Calculated properties

crystal; symmetry; system; theory; remark; result
AbC/CbA-stacked PtSSe over SnS2 (Se, Pt and S planes from the bottom up); -; bottom-up stacking notation, uppercase anions, strained into a commensurate 1×1 cell; optB86b-vdW; not checked against measurements; dipole potential step (upper vacuum relative to lower vacuum) -741.2 mV
gaseous SnMe(NMe2)3; -; name: tris(dimethylamido)(methyl)tin; G0W0@ωB97X-D3(BJ)//ωB97X-D3(BJ); -; electron binding energy of occupied level 1, numbered downward from the highest with degenerate levels taken together 7.8 eV
TaSi2 (tantalum disilicide); P6_222; point defect Nb_Si; r²SCAN; not checked against measurements; solution energy of Nb relative to bulk Nb and bulk Si 2.04 eV
a-Si:H with 10 at.% H (H12Si108 model); -; reaction Si-H + NH3 → Si-NH2 + H2 of one molecule with one Si-H bond, at one 1.5 Å bond picked as typical, with the attacked Si bonded to H at 1.50, Si at 2.30, Si at 2.32 and Si at 2.32 Å, and the leaving H to 1 Si, at the transition state; r²SCAN+rVV10; "a learned potential made the glass; the highest of 2 saddles"; "Bader charge on the attacked Si atom 0.50 e; Bader effective charge of the departing H atom -0.52 e; partial charge (Bader) on the molecule's N -1.44 e; QTAIM charge of the transferred H atom 0.47 e"
InAlP2 (P-4m2) at a substitutional Mg doping level of 1.4×10²¹/cm³ (12.5% of In positions); -; long-range-ordered alloy, regularly spaced neutral dopants, constrained to the pristine r2SCAN cell, no SO coupling; TASK on r²SCAN geometries; the same calculation in HSE06 missed its lab check; "hole conductivity effective mass 0.747 m₀; Drude plasma frequency 1.59 eV"
a-Al2O3/a-In3GaZn2O8 stack; -; "O atom (bonded to 1 C at 1.30 Å and 1 In at 2.22 Å with an angle of 110°; bonded to the added C; 1.4 Å into the amorphous In3GaZn2O8 from the interface) at C on O's site with added H (charge +7; 0.6 Å into the amorphous In3GaZn2O8 from the interface) in a stack"; HSE06 ΔSCF; "atoms' shifts narrowly missed their lab check; one small model of the interface; includes a wider rearrangement of the stack; an unsure alignment; atoms move off their sites"; EB − ⟨EB⟩ for O 1s (average taken inside the amorphous In3GaZn2O8 without the defect) 2.62 eV
ZrSi2 (zirconium disilicide); Cmcm; mode I cleavage on (101), C49 phase with c < a < b, cleaved so that one atomic plane's atoms go partly to each side, exposing Si on one surface and both Zr and Si on the other; r²SCAN+rVV10 on r²SCAN geometries; "not checked against measurements; this cut was chosen for its relaxed work, and a flat one may break fewer bonds"; "unrelaxed cleavage energy (total for both faces) 4.35 J/m^2; critical stress σc for rigid cleavage, estimated at the r²SCAN peak-stress opening 26.4 GPa"
interstitial O near the interface of amorphous Al2O3 on amorphous InGa3Zn2O8; -; 5.8 Å into the amorphous InGa3Zn2O8 from interface 1, bonded to 1 O at charge +2, bonded to 1 Ga + 2 In + 1 Zn at charge -2; r²SCAN; "one site in one model; the glass itself may hold the carrier; the same calculation in HSE06 missed its lab check"; (+2/+1) charge transition level above the VBM of amorphous InGa3Zn2O8 0.18 eV